Calculated properties

A rhodium dopant on a silicon site in 4H-silicon carbide in #186 (4H structure, h site of the Si sublattice, defect charge +1, scattering by free carriers omitted, mean over directions) was studied in HSE06 (partly with r²SCAN force constants) + T-matrix and Boltzmann transport (remark: the same calculation in r2SCAN missed its lab check on dopants that give free carriers; the defect's scattering is probably a little low; from a small supercell, whose images affect the defect strongly), where its lattice thermal conductivity at 300 K (1e17 defects/cm³) equals 466 W/(m K), its lattice thermal conductivity at 300 K (1e18 defects/cm³) equals 432 W/(m K), its lattice thermal conductivity at 300 K (1e19 defects/cm³) equals 336 W/(m K) and its lattice thermal conductivity at 300 K (1e20 defects/cm³) equals 181 W/(m K).